Calculated properties

Al2Pt3Sr [P6/mmm], tin incorporated on the aluminum sublattice (Sn_Al), 1 in 12 | DFT-r2SCAN | density of electronic states g(E) within roughly 0.4 eV on either side of the Fermi level 0.281 states/eV per atom
MgMoO4 [C2/c], sheet, 1 layer | DFT (LDA) (remark: doubtful: it includes the strain energy of another functional's geometry) | heat of formation -2.58 eV per atom